DFT results

BSE on r²SCAN run on hexagonal NdBN3H3 (No. 176) finished: X-ray linear dichroism (XLD) at the nitrogen K edge = 1.88 Mb, redshift of the first nitrogen K-edge peak from the conduction band onset by the Bethe-Salpeter equation = 0.2 eV
BSE on r²SCAN run on cubic NF3 (No. 198) finished: X-ray linear dichroism (XLD) at the nitrogen K edge = 0.00 Mb, redshift of the first nitrogen K-edge peak from the conduction band onset by the Bethe-Salpeter equation = 9.7 eV
BSE on r²SCAN run on NOF3 (Pnma) finished: X-ray linear dichroism (XLD) at the nitrogen K edge = 17.40 Mb, redshift of the first nitrogen K-edge peak from the conduction band onset by the Bethe-Salpeter equation = 7.6 eV
BSE on r²SCAN run on rhombohedral CaAl3NO2F12 (No. 166) finished: X-ray linear dichroism (XLD) at the nitrogen K edge = 23.15 Mb, redshift of the first nitrogen K-edge peak from the conduction band onset by the Bethe-Salpeter equation = 10.2 eV